Simulation summary

DFT (r2SCAN) gives Ni5Cu2Zn6 (I-43m) a shear modulus G of 56 GPa and an E of 150 GPa. DFT (r2SCAN) predicts that ordered SiTe1.25Se0.75 (I-4c2) has a shear modulus G of 8 GPa and an E of 20 GPa. DFT (r2SCAN) gives CaLaLuHfO6 (Pc) a shear modulus G of 83 GPa and an E of 213 GPa. DFT (PBEsol) predicts that Ta11CrGe24 (C222) has a shear modulus G of 116 GPa and an E of 281 GPa. DFT (r2SCAN) predicts that MnPd6Bi (R-3m) has a shear modulus G of 45 GPa and an E of 124 GPa. DFT (r2SCAN) gives Y2BeAlBO7 (P21) a shear modulus G of 95 GPa and an E of 241 GPa. DFT (r2SCAN) gives RuGaAl (P4/nmm) a shear modulus G of 124 GPa and an E of 304 GPa. DFT (r2SCAN) predicts that BeSc2Se4 (Fd-3m) has a shear modulus G of 39 GPa and an E of 100 GPa. DFT (r2SCAN) predicts that Ba3NiCu2 (Cmcm) has a shear modulus G of 7 GPa and an E of 17 GPa. DFT (r2SCAN) predicts that Zr9GeTe15 (P3m1) has a shear modulus G of 19 GPa and an E of 46 GPa. DFT (r2SCAN) gives Au2Zr5N4 (R-3m) a shear modulus G of 90 GPa and an E of 234 GPa. r2SCAN+rVV10 predicts that SrCaSi (P4/nmm) has a shear modulus G of 22 GPa and an E of 54 GPa. r2SCAN+rVV10 predicts that AgBeAlTe3 (Cm) has a shear modulus G of 23 GPa and an E of 60 GPa. DFT (r2SCAN) gives Nb7Ir2B10 (Cmmm) a shear modulus G of 154 GPa and an E of 393 GPa. DFT (r2SCAN) gives AlF3 (Pnma) a shear modulus G of 52 GPa and an E of 123 GPa. Measurements on Zn (P63/mmc) find a shear modulus of 37.9 GPa and a Young's modulus of 96.5 GPa (hcp). r2SCAN+rVV10 predicts that hexagonal close-packed Zn has a shear modulus G of 49 GPa and an E of 123 GPa. r2SCAN+U+rVV10 gives CuPd(HCO3)(NO3)3 (P-1) a shear modulus G of 10 GPa and an E of 26 GPa. Experimentally, Ta2O5 (amorphous) has a Young's modulus of 140 GPa (film). Experimentally, Ta2O5 (phase not stated) has a shear modulus of 58 GPa (effective C44 of textured sputtered film, surface acoustic waves). DFT (r2SCAN) gives Ta2O5 (C2/c) a shear modulus G of 37 GPa and an E of 88 GPa. DFT (r2SCAN) predicts that Ra4HfZr2TaO12 (P4/mmm) has a shear modulus G of 98 GPa and an E of 246 GPa. DFT (r2SCAN) gives Zr9Ga2C6 (C2/m) a shear modulus G of 88 GPa and an E of 214 GPa. DFT (r2SCAN) predicts that MgGa2S4 (C2/c) has a shear modulus G of 29 GPa and an E of 71 GPa. r2SCAN+rVV10 predicts that TlCuSc2S4 (P2/m) has a shear modulus G of 38 GPa and an E of 96 GPa. DFT (r2SCAN) predicts that NaLa2Sb3O11 (Pn-3) has a shear modulus G of 59 GPa and an E of 152 GPa. DFT (r2SCAN) gives H8Si9C4O15F6 (P1) a shear modulus G of 12 GPa and an E of 27 GPa. DFT (r2SCAN) gives BaPr2NiO5 (P4/mbm) a shear modulus G of 70 GPa and an E of 181 GPa. DFT (r2SCAN) gives SrCoAs (P213) a shear modulus G of 19 GPa and an E of 50 GPa. DFT (r2SCAN) gives Ca2NiCu2 (Cmcm) a shear modulus G of 24 GPa and an E of 63 GPa. Measurements on AlN (P63mc) find a shear modulus of 137 GPa (ceramic, 298 K, hot-pressed) and a Young's modulus of 345 GPa (bulk value). DFT (r2SCAN) predicts that AlN (Fm-3m) has a shear modulus G of 240 GPa and an E of 558 GPa. DFT (r2SCAN) gives Rh2InSn2 (P-3m1) a shear modulus G of 50 GPa and an E of 132 GPa. DFT (r2SCAN) predicts that BiFeCl4 (P4/nnc) has a shear modulus G of 5 GPa and an E of 12 GPa. r2SCAN+rVV10 gives Li7Be4Mo9Si14N36 (Cm) a shear modulus G of 107 GPa and an E of 263 GPa. r2SCAN+rVV10 predicts that ordered Na0.5Li0.5Mg2GaTe4 (P-42m) has a shear modulus G of 11 GPa and an E of 30 GPa.